At the r²SCAN+rVV10 level, a slab model of the monoclinic ZrO2 (001) surface (P21/c, free-standing, 6 cation layers) (2×1 cell, bare, doped with 1 N for O and 1 F for O per 54 Å² cell, dopants in the second cation layer) (remark: not checked against measurements) shows a ⟨CN⟩(N–cation) of 4, a mean N–ligand bond length of 2.150 Å, an average q_Bader(N) of -1.66 e, a ⟨CN⟩(F–cation) of 3, a mean F–ligand bond length of 2.300 Å and an average q_Bader(F) of -0.81 e.
According to harmonic transition-state theory on RPBE//rev-vdW-DF2, the reaction CoH(PF3)4* → Co(PF3)4* + H* on Co/Si-terminated CoSi(100) precovered with 2.6 PF3 per nm² (1.56 nm² cell) (remark: may be too fast, as any rise to the separated fragments isn't counted) has a log10(sr) at 300 °C, with sr the reactive sticking coefficient without blocking by the layer of -18.7.
At the r²SCAN+rVV10 level, the etch step (*N)2(*NH)Si(OH) + H2O(g) + H2O(g) → (*N)2Si(OH)2···*NH2 + H2O(g) (H2O adding across the Si-N back bond (to *NH), with a second H2O as the proton's relay) on β-Si3N4(0001) surface with 6.0 OH groups and 6.0 NH groups per nm² (computational cell spanning 1.50 nm² in the surface plane) (remark: not checked against measurements; the surface is metastable, as it has a lower form) shows an E(slab with both reactants co-adsorbed) − E(slab) − ΣE(isolated molecules) of -1.33 eV, an energy of reaction for infinitely separated reactants and products of 1.00 eV, a net energy change from separated reactants to separated products at the best site located of 0.89 eV, a reaction energy before product desorption (relative to isolated reactants) of 0.36 eV and an E_des of the gaseous product of 0.65 eV.
At the LC-ωPBE-D3(BJ)/SMD//B3LYP-D4 level, the aqueous SiF3-OSiH3 + HF2⁻ reaction (Si–O cleavage, SiO2 cluster model) (4 additional explicit H₂O, etchant at 1 mol L⁻¹, alternative pathway (associative) rather than the lowest found) (remark: this method missed its lab check) shows a maximum Gibbs energy rise from the reactants or any minimum to a later transition state at 25 °C of 31.8 kJ/mol.
At the HSE06 on r²SCAN geometries level, an O atom (bonded to 3 In and 1 Zn; 3.46 Å from the defect) at interstitial H (charge -1; as a hydroxyl; nearest metals Zn at 2.5 Å, Zn at 2.6 Å, In at 2.8 Å, Ga at 3.0 Å and In at 3.2 Å) in amorphous In-Ga-Zn oxide (In:Ga:Zn = 2:1:3) (remark: such values missed their lab check; a learned potential made the glass; it may ionize in a larger cell; metals trap two of the electrons, and in HSE06 such forms are almost never as stable as charge +1; includes a lasting rearrangement of the glass) shows a ¹⁷O QCC (C_Q) of 2.61 MHz.
At the optB86b-vdW on r²SCAN geometries level, migration of the Be interstitial in cubic RuSi (Pm-3m) (remark: not checked against measurements) shows an Em (3D) of 0.94 eV and a highest saddle-point energy along the Be diffusion path relative to bulk Be of 4.56 eV.
At the transition-state theory on HSE06-D3(BJ)//r²SCAN+rVV10 level, the reaction O-H* + Si(OMe)4 + MeNH2 → O-Si(OMe)3* + MeOH + MeNH2 (first ligand exchange) on α-cristobalite SiO2(101) with 4.9 single silanols per nm² (1.63 nm² cell) (remark: r2SCAN+rVV10 missed its lab check on barriers; the products lie above the transition state) shows a log10 k for the surface reaction of the adsorbed reactant (k in s⁻¹, 100 °C) of 4.6, a log10 k for the surface reaction of the adsorbed reactant (k in s⁻¹, 200 °C) of 6.1, a log10 k for the surface reaction of the adsorbed reactant (k in s⁻¹, 300 °C) of 7.1 and a log10 k for the surface reaction of the adsorbed reactant (k in s⁻¹, 400 °C) of 7.8.
According to CCSD(T)//ωB97X-D3(BJ), the gas-phase dissociation SbCl3(NHMe2) → SbCl3 + HNMe2 (remark: not checked against measurements) has a ΔE_diss(0 K) of 0.61 eV.
At the r²SCAN ΔSCF level, an In atom (neighbours O at 2.09, 2.14, 2.17, 2.20 and 2.36 Å; H at 1.95 Å; nearest metal Ga at 3.06 Å; 1.95 Å from the defect) at an O vacancy holding one H (charge +1; as H on metal; the missing O was bonded to 4 In; nearest metals In at 2.2 Å, In at 2.2 Å, In at 2.5 Å, In at 2.6 Å and Ga at 3.6 Å) in amorphous In-Ga oxide (In:Ga = 2:1) (remark: not checked against measurements; a learned potential made the glass; without the cell's charged background, about 0.2 eV higher per unit of positive charge) shows an In 3d BE shift vs. mean In BE of the defect-free film of 0.22 eV.
At the r2SCAN level, an excess Sn atom dissolved in P-doped SiO2 glass with P:Si of 1:8 (total cell charge +1, mean over cells of the lowest-energy site) (remark: this method missed its lab check; the glass is a bond-switching model) shows a minimum interatomic distance to Sn of 2.26 Å.
According to RPBE//rev-vdW-DF2, the conversion of Al(CH3CH(CH2)CH3)3* and RuCl2(CO)3* into Al(CH3CH(CH2)CH3)3Cl* and RuCl(CO)3* on aluminum/ruthenium-terminated RuAl(110) (remark: this method puts whole depositions too far uphill) has a reaction energy for separately adsorbed reactants and products of 0.00 eV.
At the HSE06-D3(BJ)//r²SCAN+rVV10 level, the etch step (*Si)2(*SiI)SiI + NH3(g) → (*Si)2(*SiI)Si(NH2) + HI(g) (NH3 replacing I) on Si(100)-(2×1), with one I on each dimer atom (1.18 nm² cell) (remark: r2SCAN+rVV10 missed its lab check on barriers; a higher saddle may lie on the way; includes the strain of a crowded layer) shows an intrinsic activation barrier (referenced to the adsorbed reactants) of 0.70 eV, a TS energy relative to isolated reactants of 0.54 eV and a back-reaction barrier from an intermediate of 0.72 eV.
According to r²SCAN+rVV10//rev-vdW-DF2, SiH2CH3 adsorbed on Si-terminated IrSi(011) (axes b < a < c) precovered with 5.1 F per nm² (1.57 nm² of surface per periodic cell) (remark: the same calculation in rev-vdW-DF2 missed its lab check on clean surfaces) has a reaction energy to form it from the gases CH4, SiH4 and H2 of -1.76 eV and a change in adsorbate binding energy from the clean surface (positive = weakened, negative = strengthened) of -0.18 eV.
At the r2SCAN level, InSb (F-43m) at a substitutional Sn doping level of 4.5×10²⁰ cm⁻³ (In-site dopant fraction x = 3.12%) (host at its undoped r2SCAN+rVV10 lattice constants, with regularly spaced neutral dopants) (remark: the same calculation in HSE06 missed its lab check) shows a relative change in optical effective mass due to spin-orbit coupling for the undoped host with rigid bands at the same electron density of -1 %.
At the r²SCAN ΔSCF on r²SCAN+rVV10 geometries level, a Si atom (in Cl5Si2; bonded to 2 Cl and Si, and to 2 O of the surface) of the adsorbed product of the step O-H* + Si2Cl6 → O-Si(SiCl3)Cl2* + HCl (SiCl3 = trichlorosilyl) on hydroxylated bixbyite In2O3(111), with 3.4 bridging OH per nm² (coverage 0.56 per nm²) (remark: its lab check passed, but had no case like this; the product may have lower forms) shows a Si 2p3/2 core-level binding energy (CLBE, from the surface's pre-adsorption vacuum level, aligned to one measured peak) of 106.62 eV.
At the LAK + Landauer transport level, Ti substituting for Si at the Σ3 (112)[1-10] symmetric tilt grain boundary in fluorite CoSi2 (2.89 solute atoms per nm²) (remark: the same calculation in r2SCAN missed its lab check on pure metals' clean boundaries; may not be converged) shows an impurity-induced excess boundary resistance (resistance × area) of -0.030 fΩ m², a specific resistance (resistance × area) of 1.77 fΩ m², a mean probability of electron backscattering at the interface of 58.8 % and a Landauer–Büttiker conductance per unit area of 0.3323 ×10¹⁵ S/m².
At the r²SCAN+rVV10 level, one S atom on free-standing graphene with a single C vacancy whose 3 rim atoms are replaced by N (remark: barely checked against measurements) shows an E(host) + E(free atom) − E(host + atom) at the lowest-energy site of 2.14 eV and an energy relative to an adatom on the pristine sheet, at its deepest site of -1.57 eV.
At the r²SCAN+rVV10 level, ZrO2 in the tetragonal P42/nmc structure with Eu replacing 12.5% of the cations, charge-balanced by vacancies on 3.12% of the O sites (relaxed lattice parameters and positions (zero stress), one Zr28Eu4O62 SQS, no configurational averaging) (remark: this method missed its lab check; the cell is held, and may deform if free) shows an average clamped static dielectric constant of 37.6, a lowest principal clamped static permittivity ε^S of 29.1, an intermediate principal clamped static permittivity ε^S of 35.0 and a highest principal static k value at fixed strain of 48.6.
According to r²SCAN on r²SCAN+rVV10 geometries, a C atom (in a molecule with no bond to the surface; bonded to O and 2 C; one of 2 alike) of intact adsorbed 2,2,6,6-tetramethyl-3,5-heptanedione (enol) on α-Al2O3 (0001) (hydroxylated, bridging OH: 15.3 nm⁻²) (coverage = 0.73/nm2) has an initial-state Bader charge of C (no core hole) of 0.86 e and an initial-state C 1s CLS range over like atoms (max − min) of 0.11 eV.
According to HSE06, Cl_i point defect near the SiO2-on-Si3N4 interface (site in a-SiO2 at 2.5 Å from interface no. 2, bound to 1 N in the +1 state and to 1 Si in the -1 state, Fermi energy at the a-Si3N4 valence band edge, vs. Cl2 molecules) (remark: one site in one model; not checked against measurements) has a defect formation energy in charge state 0 of 2.21 eV and a defect formation energy in charge state -1 of 3.42 eV.
At the DD-RSH-CAM level, W at an interstitial site in CuAu-ordered AlGaAs2 (alloy with ordered site occupancies) (remark: a lower state may be missing; this method missed its lab check on levels) shows a luminescence band width at room temperature for capture of a hole by the defect with charge 0 of 0.21 eV.
At the PBEsol + Landauer transport level, P at the Σ3 symmetric tilt GB (coherent twin, plane (112), axis [1-10]) in bcc W (substitutional (W replaced), solute loading 1.36 atoms per nm²) (remark: the same calculation in r2SCAN missed its lab check on pure metals' clean boundaries; the functionals differ widely on the added resistance; may not be converged) shows an impurity-induced excess boundary resistance (resistance × area) of 0.167 fΩ m², a specific resistance (resistance × area) of 1.13 fΩ m², a mean probability of electron backscattering at the interface of 51.0 % and a Landauer–Büttiker conductance per unit area of 0.4514 ×10¹⁵ S/m².
At the r²SCAN molecular dynamics level, the recoil ejection of Cl from the surface of initially bare Mo(100), then modified (added Cl: 2.5 per nm²) (kick along the outward normal to the Cl atom, which has 2 Cl-Mo bonds to the surface and is outermost, 0.79 nm² cell at 0 K) (remark: not checked against measurements; the fragment may still share charge with the slab where its flight was stopped) shows an estimated outward translational energy of the desorbed Cl atom after a recoil of 4.989 eV of 0.17 eV.
According to r²SCAN + T-matrix and Boltzmann transport, a Sc-for-Ga substitution in rhombohedral GaInZnO4 (R3m) (modeled as ordered, uncharged defects at 1E20/cm³) (remark: this method missed its lab check; the real, disordered material conducts heat much less well) has a mean phonon-defect scattering rate τ⁻¹ at 1.5 THz from the force-constant perturbation VK alone of 0.14 ns⁻¹ and a mean phonon-defect scattering rate τ⁻¹ at 2 THz from the force-constant perturbation VK alone of 0.63 ns⁻¹.